Computed values

compound	system	theory	remark	work function of the uncoated surface [eV]
unmodified copper (100)	ordered monolayer of the phosphonic acid C12H27O3P (R-PO(OH)2 → RPO3* + H2, R = dodecyl), 3.94 molecules per nm², 1 per cell	optB88-vdW on rev-vdW-DF2 geometries	not checked against measurements; noisy by about 0.05 eV	4.84